Q: What does r2SCAN on HSE06 geometries give for Ru at the Al position in wurtzite AlN (charge -2, spin 3/2, about C3v symmetry, nucleus: Al with 4 N at 1.82 to 1.93 Å, 2.91 Å from the atom with the most spin, mean of 3 alike)?
A: The quadrupole coupling eQVzz/h of ²⁷Al is -6.43 MHz and the net spin on the atom (in its Voronoi cell) is 0.011 electrons.